PBE predicts that Ta2VRu3 (C2/m) has a total magnetic moment per atom of 0.00 μB/atom.
r2SCAN predicts that Ca2GeSiN4 (Pc) has a total magnetic moment per atom of 0.00 μB/atom.